DFT results

We ran r2SCAN+rVV10 on a neutral vacancy on the Te sublattice (site 3 of 5) in trigonal Pd4HfTe5Se5 in P3m1 (relative to the pure elements, supercell of 45 atoms) and found that its energy of formation is 0.9 eV.

We ran PBEsol on a neutral vacancy on the Cu sublattice in triclinic GaCuCl2I2 in P1 (relative to the pure elements, supercell of 36 atoms) and found that its energy of formation is 0.5 eV.

When a neutral vacancy on the Al sublattice (site 1 of 4) in trigonal Al8LaMg3 in P3 (relative to the pure elements, supercell of 36 atoms) is calculated with LDA+SOC (remark: doubtful: it includes the strain energy of another functional's geometry), the energy of formation is 0.8 eV.

When neutral antisite S on the Hg sublattice in hexagonal HgCd2S3 in P63mc (relative to the pure elements, supercell of 36 atoms) is calculated with vdW-DF-cx (remark: doubtful: it includes the strain energy of another functional's geometry), the energy of formation is 2.0 eV.

We ran SevenNet-l3i5 (machine-learned potential) on a neutral vacancy on the Ca sublattice (8-fold site) in orthorhombic AlGa2Ca5 in Fmmm (relative to the pure elements, supercell of 32 atoms) and found that its energy of formation is 1.6 eV.

We ran PET-OMat-S (machine-learned potential) on a neutral native N interstitial in trigonal Al2TaTi3N2 in P3m1 (relative to the pure elements, supercell of 32 atoms) and found that its energy of formation is -0.9 eV.

When a neutral native H interstitial in cubic K3TeH in Pm-3m (relative to the pure elements, supercell of 40 atoms) is calculated with SCAN+rVV10 (remark: doubtful: it includes the strain energy of another functional's geometry), the energy of formation is 1.8 eV.

We ran PBEsol on neutral antisite Zn on the Cr sublattice in rhombohedral Cr2ZnBaO8 in R-3 (relative to the pure elements, supercell of 36 atoms) and found that its energy of formation is 9.9 eV.

When a neutral Cd-on-Hg antisite (site 4 of 6) in CdHg6Te7 in P1 (28-atom cell, from the pure elements) is calculated with r2SCAN (remark: doubtful: it includes the strain energy of another functional's geometry), the energy of formation is -0.7 eV.

We ran PET-MAD-S 1.6 (machine-learned potential) on neutral antisite Pd on the Pt sublattice (site 4 of 5) in tetragonal GaPd3Pt12 in P4/mmm (relative to the pure elements, supercell of 32 atoms) and found that its energy of formation is -0.1 eV.

We ran rVV10 on a neutral vacancy on the I sublattice in tetragonal Bi2LaO4I in P4/mmm (relative to the pure elements, supercell of 32 atoms) (remark: doubtful: it includes the strain energy of another functional's geometry) and found that its energy of formation is 2.8 eV.

We ran HSE06 on neutral antisite Ga on the Au sublattice (site 4 of 4) in triclinic Ga2Au8Mg in P-1 (relative to the pure elements, supercell of 33 atoms) (remark: doubtful: it includes the strain energy of another functional's geometry) and found that its energy of formation is 0.3 eV.

When neutral H in an interstitial position in rhombohedral SnGe4Si9 in R3m (relative to the pure elements, supercell of 42 atoms) is calculated with r2SCAN, the energy of formation is 1.5 eV.

When a neutral vacancy on the O sublattice (next to 2 Ir and 1 Ru) in rhombohedral Ir3RuO8 in R-3 (relative to the pure elements, supercell of 24 atoms) is calculated with PBEsol, the energy of formation is 3.9 eV.

We ran r2SCAN+D3(BJ)-ATM on a neutral C interstitial in VPd6Sb in P4/mmm (32-atom cell, from the pure elements) (remark: doubtful: it includes the strain energy of another functional's geometry) and found that its energy of formation is 2.2 eV.

We ran WC on a neutral F vacancy in LaSF in P63/mmc (24-atom cell, from the pure elements) and found that its energy of formation is 5.7 eV.

We ran PBEsol on a neutral vacancy on the Cu sublattice in cubic SnCu6O8 in Fm-3m (relative to the pure elements, supercell of 30 atoms) and found that its energy of formation is 1.4 eV.

When neutral antisite vanadium on the Ta sublattice in rhombohedral Ta2NbV2C5 in R-3m (relative to the pure elements, supercell of 40 atoms) is calculated with OFR2 (remark: doubtful: it includes the strain energy of another functional's geometry), the energy of formation is 0.2 eV.

We ran GAM on neutral O in an interstitial position in monoclinic Al3Ga2N5 in C2/m (relative to the pure elements, supercell of 40 atoms) (remark: doubtful: it includes the strain energy of another functional's geometry) and found that its energy of formation is 2.0 eV.

We ran PBEsol on a neutral vacancy on the Sb sublattice in tetragonal Ni9Si2Sb in P4/mmm (relative to the pure elements, supercell of 48 atoms) and found that its energy of formation is 2.2 eV.

When a neutral Si interstitial in SnSi3 in P3m1 (48-atom cell, Si-rich) is calculated with PBEsol, the energy of formation is 1.6 eV.

We ran HSE06 on a neutral Na vacancy (site 1 of 2) in Na2SrSnCl6 in R3 (30-atom cell, from the pure elements) and found that its energy of formation is 3.6 eV.

We ran PBEsol on a neutral vacancy on the Cd sublattice (site 1 of 2) in trigonal Zn3Cd2MgS6 in P3m1 (relative to the pure elements, supercell of 48 atoms) (remark: doubtful) and found that its energy of formation is 3.5 eV.

When a neutral vacancy on the Au sublattice in tetragonal Sn2AuPdLa in P4/nmm (relative to the pure elements, supercell of 30 atoms) is calculated with r2SCAN+SOC (remark: doubtful: it includes the strain energy of another functional's geometry), the energy of formation is 0.9 eV.